DFT results

Within r²SCAN, an O atom (bonded to 2 Ga and 1 Zn; 2.96 Å from the defect) at an O vacancy (charge 0; the missing O was bonded to 2 In and 2 Zn; nearest metals In at 1.8 Å, In at 2.2 Å, Zn at 2.5 Å and Zn at 2.6 Å) in amorphous InGaZnO4 of low density (5.24 g/cm³) (remark: not checked against measurements; a learned potential made the glass; with the core hole its sign may differ) is found to have an O 1s binding energy shift in the initial-state approximation, relative to the O mean in the pristine film of 0.36 eV and a change in the atom's initial-state O 1s binding energy on introducing the defect of 0.14 eV.
Within r²SCAN, an O atom (bonded to 1 In and 3 Zn; 2.85 Å from the defect) at an O vacancy holding one H (charge +1; as H on metal; the missing O was bonded to 2 Ga and 1 Zn; nearest metals Ga at 1.7 Å, Ga at 1.9 Å, Zn at 2.0 Å, In at 3.2 Å and Zn at 3.4 Å) in non-crystalline In–Ga–Zn oxide with [In]:[Ga]:[Zn] = 1:1:2 (remark: not checked against measurements; a learned potential made the glass; without the cell's charged background, about 0.2 eV higher per unit of positive charge; with the core hole its sign may differ) is found to have an O 1s binding energy shift in the initial-state approximation, relative to the O mean in the pristine film of 0.28 eV and a change in the atom's initial-state O 1s binding energy on introducing the defect of 0.18 eV.
Within r²SCAN, an O atom (bonded to 2 In and 2 Zn; 2.86 Å from the defect) at an O vacancy (charge 0; the missing O was bonded to 2 In and 1 Zn; nearest metals Zn at 1.6 Å, In at 1.9 Å, In at 2.3 Å, Zn at 2.7 Å and Zn at 3.1 Å) in amorphous In-Zn oxide (In:Zn = 1:3) (remark: not checked against measurements; a learned potential made the glass; it may ionize in a larger cell; with the core hole its sign may differ) is found to have an O 1s binding energy shift in the initial-state approximation, relative to the O mean in the pristine film of 0.00 eV and a change in the atom's initial-state O 1s binding energy on introducing the defect of 0.01 eV.
Within r²SCAN, an O atom (bonded to 1 In and 3 Zn; 3.12 Å from the defect) at interstitial H (charge -1; as H on metal; nearest metals Zn at 1.6 Å, In at 2.1 Å, Zn at 2.6 Å, Zn at 3.2 Å and Zn at 3.2 Å) in amorphous In-Zn-O with In:Zn = 1:5 (remark: not checked against measurements; a learned potential made the glass; usually not the lowest form at this charge; without the cell's charged background, about 0.2 eV higher per unit of positive charge; with the core hole its sign may differ) is found to have an O 1s binding energy shift in the initial-state approximation, relative to the O mean in the pristine film of 0.13 eV and a change in the atom's initial-state O 1s binding energy on introducing the defect of -0.04 eV.
Within r²SCAN, an O atom (bonded to 3 In and 1 Zn; 3.35 Å from the defect) at an O vacancy holding one H (charge +1; as H on metal; the missing O was bonded to 3 In and 1 Zn; nearest metals In at 2.1 Å, In at 2.2 Å, Zn at 2.4 Å, In at 2.8 Å and In at 3.4 Å) in non-crystalline In–Ga–Zn oxide with [In]:[Ga]:[Zn] = 10:1:1 (remark: not checked against measurements; a learned potential made the glass; without the cell's charged background, about 0.2 eV higher per unit of positive charge; with the core hole its sign may differ) is found to have an O 1s binding energy shift in the initial-state approximation, relative to the O mean in the pristine film of -0.04 eV and a change in the atom's initial-state O 1s binding energy on introducing the defect of -0.21 eV.
An O atom (bonded to 1 In and 2 Zn; to 1 In and 3 Zn without the defect; 2.96 Å from the defect) at an O vacancy (charge +2; the missing O was bonded to 1 In and 3 Zn; nearest metals Zn at 1.8 Å, Zn at 2.7 Å, In at 3.1 Å, Zn at 3.5 Å and Ga at 3.6 Å) in amorphous In-Ga-Zn oxide (In:Ga:Zn = 2:1:2) was studied in r²SCAN (remark: not checked against measurements; a learned potential made the glass; includes a lasting rearrangement of the glass; without the cell's charged background, about 0.2 eV higher per unit of positive charge; with the core hole its sign may differ), where its O 1s binding energy shift in the initial-state approximation, relative to the O mean in the pristine film equals -0.46 eV and its change in the atom's initial-state O 1s binding energy on introducing the defect equals -0.48 eV.
Within r²SCAN, an O atom (bonded to 3 In and 1 Zn; 2.94 Å from the defect) at an O vacancy holding two H (charge +2; as one H on metal and a hydroxyl; the missing O was bonded to 2 In and 1 Zn; nearest metals In at 2.0 Å, In at 2.1 Å, Zn at 2.3 Å, In at 3.2 Å and Zn at 3.3 Å) in non-crystalline In–Ga–Zn oxide with [In]:[Ga]:[Zn] = 5:1:3 (remark: not checked against measurements; a learned potential made the glass; without the cell's charged background, about 0.2 eV higher per unit of positive charge; with the core hole its sign may differ) is found to have an O 1s binding energy shift in the initial-state approximation, relative to the O mean in the pristine film of -0.02 eV and a change in the atom's initial-state O 1s binding energy on introducing the defect of -0.10 eV.
Within r²SCAN, an O atom (neighbours Ga at 1.85 Å (which has 4 O), Ga at 1.88 Å (4 O), Zn at 1.93 Å (4 O); 2.44 Å from the defect) at interstitial H (charge -1; as H on metal; nearest metals In at 1.8 Å, Ga at 1.8 Å, In at 3.1 Å, Ga at 3.1 Å and In at 3.4 Å) in amorphous In-Ga-Zn oxide (In:Ga:Zn = 3:1:1) (remark: not checked against measurements; a learned potential made the glass; usually not the lowest form at this charge; without the cell's charged background, about 0.2 eV higher per unit of positive charge; with the core hole its sign may differ) is found to have an O 1s binding energy shift in the initial-state approximation, relative to the O mean in the pristine film of -0.11 eV and a change in the atom's initial-state O 1s binding energy on introducing the defect of -0.93 eV.
Within r²SCAN, an O atom (bonded to 1 In and 2 Zn; 3.05 Å from the defect) at an O vacancy holding two H (charge 0; as two H on metals; the missing O was bonded to 1 In, 1 Ga and 2 Zn; nearest metals Zn at 1.9 Å, Ga at 1.9 Å, Zn at 2.2 Å, In at 2.8 Å and Ga at 3.4 Å) in amorphous In-Ga-Zn oxide (In:Ga:Zn = 3:1:2) (remark: not checked against measurements; a learned potential made the glass; with the core hole its sign may differ) is found to have an O 1s binding energy shift in the initial-state approximation, relative to the O mean in the pristine film of -1.00 eV and a change in the atom's initial-state O 1s binding energy on introducing the defect of -0.35 eV.
An O atom (bonded to 1 Ga and 3 Zn; 3.01 Å from the defect) at interstitial H (charge -1; as a hydroxyl; nearest metals Zn at 2.5 Å, Zn at 2.7 Å, Zn at 2.8 Å, Ga at 2.9 Å and Ga at 3.0 Å) in amorphous Ga-Zn-O with Ga:Zn = 1:2 was studied in r²SCAN (remark: not checked against measurements; a learned potential made the glass; it may ionize in a larger cell; metals trap two of the electrons, and in HSE06 such forms are almost never as stable as charge +1; without the cell's charged background, about 0.2 eV higher per unit of positive charge; with the core hole its sign may differ), where its O 1s binding energy shift in the initial-state approximation, relative to the O mean in the pristine film equals -0.50 eV and its change in the atom's initial-state O 1s binding energy on introducing the defect equals -0.06 eV.
An O atom (bonded to 2 In and 1 Zn; 3.13 Å from the defect) at an O vacancy (charge 0; the missing O was bonded to 1 In, 1 Ga and 1 Zn; nearest metals Ga at 1.5 Å, In at 1.7 Å, Zn at 2.3 Å, In at 3.2 Å and Zn at 3.4 Å) in non-crystalline In–Ga–Zn oxide with [In]:[Ga]:[Zn] = 4:2:3 was studied in r²SCAN (remark: not checked against measurements; a learned potential made the glass; with the core hole its sign may differ), where its O 1s binding energy shift in the initial-state approximation, relative to the O mean in the pristine film equals -0.31 eV and its change in the atom's initial-state O 1s binding energy on introducing the defect equals 0.04 eV.
Within r²SCAN, an O atom (bonded to 1 Ga and 3 Zn; 2.75 Å from the defect) at an O vacancy holding one H (charge +1; as H on metal; the missing O was bonded to 1 In, 1 Ga and 1 Zn; nearest metals Ga at 1.8 Å, In at 2.0 Å, Zn at 2.8 Å, In at 3.4 Å and Zn at 3.7 Å) in non-crystalline In–Ga–Zn oxide with [In]:[Ga]:[Zn] = 5:1:6 (remark: not checked against measurements; a learned potential made the glass; without the cell's charged background, about 0.2 eV higher per unit of positive charge; with the core hole its sign may differ) is found to have an O 1s binding energy shift in the initial-state approximation, relative to the O mean in the pristine film of 0.39 eV and a change in the atom's initial-state O 1s binding energy on introducing the defect of 0.14 eV.
Within r²SCAN, an O atom (bonded to 4 Zn; 2.76 Å from the defect) at an O vacancy holding two H (charge 0; as two H on metals; the missing O was bonded to 2 Ga and 1 Zn; nearest metals Ga at 1.7 Å, Zn at 1.9 Å, Ga at 2.9 Å, Zn at 3.4 Å and Zn at 3.6 Å) in amorphous Ga-Zn oxide (Ga:Zn = 1:5) (remark: not checked against measurements; a learned potential made the glass; includes a lasting rearrangement of the glass; with the core hole its sign may differ) is found to have an O 1s binding energy shift in the initial-state approximation, relative to the O mean in the pristine film of -0.36 eV and a change in the atom's initial-state O 1s binding energy on introducing the defect of -0.38 eV.